Computed values

r²SCAN predicts that the bound C–vacancy pair, with the vacancy on the Ru site, in cubic ruthenium aluminide [Pm-3m] (C next to 2 Al and 3 Ru, including the vacancy's formation, C taken from CH4 with release of H2, removed Ru referred to the pure element) (remark: not checked against measurements; a site further from the vacancy may bind it more) has a solution energy without ZPE correction of 4.30 eV and a dissolution energy including zero-point vibrational energy of 3.76 eV.
B3LYP-D4/C-PCM gives the second transition state in the aqueous cleavage of the Al-O bond of Al(OH)2(H2O)-OSi(OH)3 (a cluster model of a silicate of Al) by oxalic acid (3 further explicit waters, etchant at 1 mol/L, a path on which the metal first binds the new group; at this point: Al-O forms) an interatomic distance r(Al-O) for the bond to the departing group of 1.741 angstrom, an absolute value of the imaginary frequency of 71 cm-1, an Al-O distance (forming bond) of 2.986 angstrom and an attack angle relative to the bond to the leaving group of 78 deg.
ωB97M-V/SMD//B3LYP-D4 predicts that the aqueous cleavage of the Si-Si bond of SiH(OSiH3)(SiH3)-SiH3 (a cluster model of silicon's native oxide) by F⁻ (3 further explicit waters, etchant at 1 mol/L, associative path) (remark: this method missed its lab check; B3LYP-D4 and ωB97M-V disagree, so the saddle may be misplaced) has a gas-phase electronic energy component of the Gibbs free energy of activation at 25 °C of -72.7 kJ mol⁻¹, a ΔΔG‡_solv (continuum model, 25 °C) of 76.9 kJ mol⁻¹, a zero-point energy contribution to the Gibbs free energy of activation at 25 °C of -1.6 kJ mol⁻¹, a thermal enthalpy contribution to the Gibbs free energy of activation at 25 °C of -3.3 kJ mol⁻¹ and a −TΔS‡ at 25 °C of 64.3 kJ mol⁻¹.
r²SCAN gives a Zn atom (bonded to 4 O; 3.52 Å from the defect) at interstitial H (charge -1; as H on metal; nearest metals In at 1.8 Å, In at 2.9 Å, Zn at 3.3 Å, In at 3.4 Å and Zn at 3.5 Å) in a-InGaZnO4 (low density, 5.24 g/cc) (remark: such values missed their lab check; a learned potential made the glass; usually not the lowest form at this charge) a C_Q(⁶⁷Zn) of 22.8 MHz and an EFG asymmetry parameter η of 0.08.
optB88-vdW//r²SCAN+rVV10 gives the reaction O-H* + Ru(cymene)(chd) → O-Ru(cymene)(chd·H)* (Ru(cymene)(chd) = (1,3-cyclohexadiene)(p-cymene)ruthenium) at a full inhibitor layer of acetic acid (bound by AcOH + OH* → C2H3O2* + H2O; 0.7 per nm²) on methylated amorphous SiO2 as a model for SiOCH, with 2.8 Si–CH3 nm⁻² and 1.4 OH nm⁻² (1.45 nm² cell) (remark: not checked against measurements; one patch of a glass that a learned potential made; the slab may have a lower form) a ΔE, separated reactants → adsorbed products of -0.62 eV.
r²SCAN with semicore states gives an O atom (bonded to 4 In at 2.10 to 2.51 Å) in glassy In2O3 (defect-free, quenched sample 3) (remark: such values missed their lab check; a learned potential made the glass) a ¹⁷O quadrupolar coupling constant C_Q of 3.14 MHz.
ωB97M-V//ωB97X-D3(BJ) gives the gas-phase dissociation LaF2⁺ → LaF⁺ + F (remark: not checked against measurements) a 0 K dissociation energy of 6.54 eV.
DD-RSH-CAM predicts that interstitial Al in orthorhombic ordered Hf0.5Zr0.5O2 [Cmmm] (remark: a lower state may be missing; this method missed its lab check) has a charge-state transition level (2+/3+) referenced to the VBM of 5.59 eV and a charge-state transition level (2+/3+) under the CBM of 0.86 eV.
ωB97M-V//ωB97X-D3(BJ) gives the gas-phase dissociative ionization e⁻ + ZnMe(Me-amd) → ZnMe + Me-amd⁺ (rearranged) + 2 e⁻ (Me-amd: N,N'-dimethylacetamidinato) (remark: not checked against measurements) a thermodynamic threshold energy at 0 K of 11.84 eV.
r²SCAN predicts that O segregating to the (21-31) twin boundary of hexagonal close-packed Ru (most stable interstitial site, one solute atom per 0.93 nm²) (remark: this method missed its lab check) has an impurity segregation energy, bulk Ru interstitial site as zero (negative = exothermic segregation) of -2.07 eV.
rev-vdW-DF2//PBE0-D3(BJ) predicts that the gas-phase reaction SiCl4 → SiCl3 + Cl has a reaction enthalpy ΔrH at T = 298 K of 434.6 kJ mol⁻¹.
ωB97M-V//ωB97X-D3(BJ) gives the gas-phase ion-pair formation e⁻ + AsH2(OEt) → AsH(OEt)⁺ + H⁻ + e⁻ (remark: not checked against measurements) a thermodynamic threshold energy at 0 K of 9.96 eV.
scalar-relativistic ωB97M-V gives the S + Lu system (two neutral atoms in free space) (lowest electronic state found, spin-unrestricted) (remark: unlike r2SCAN's) a difference between the numbers of majority- and minority-spin electrons at 1.1 Å of 1.
RPBE on rescaled rev-vdW-DF2 geometries gives Cu(111) with one top-layer Cu atom replaced by Hf (remark: the same calculation in rev-vdW-DF2 missed its lab check on pure metals) a formation energy of substitutional Hf on the Cu site (referenced to the elemental solids) of 0.39 eV and an energy of segregation from the corresponding site 4.1 Å deep to this site (negative if favorable) of 0.12 eV.
r²SCAN with semicore states gives an In atom (bonded to 4 O at 2.02 to 2.08 Å) in amorphous In-Ga-Zn oxide (In:Ga:Zn = 1:3:2) (defect-free, quenched sample 7) (remark: such values missed their lab check, which had only other elements; a learned potential made the glass) a ¹¹⁵In quadrupolar coupling constant C_Q of 117 MHz.
optB88-vdW//rev-vdW-DF2 gives CH2CH2OH(ads) → CH2CHOH(ads) + H(ads) on the Pt(111) surface (remark: the same calculation in rev-vdW-DF2 missed its lab check) an activation energy from the adsorbed reactant of 0.51 eV.